hybrid DFT (HSE06) run on Ca2PtSi (R3m), neutral vacancy on the silicon sublattice, 28 atoms/cell finished: density of states within about 0.4 eV of the Fermi level = 0.503 states/eV per atom